DFT results

compound  case  method  remark  Zr 3d5/2 core-level binding energy (CLBE, from the surface's pre-adsorption vacuum level, aligned to one measured peak) [eV]
hydroxylated monoclinic ZrO2 (-111) facet with 4.5 μ-OH groups per nm²  surface Zr atom (bonded to 6 O, and to O of the adsorbate; 1.8 Å below the adsorbate-free surface's top heavy atom) beside reacted H2O2 (split into HO2 (on Zr) and H (on O)), adsorbate coverage of 0.75 per nm²  HSE06 ΔSCF on r2SCAN+rVV10 geometries  its lab check passed, but had no case like this; its calibration, in a metal, may not carry over; other products may be lower; less sure for a transition metal in a compound  186.13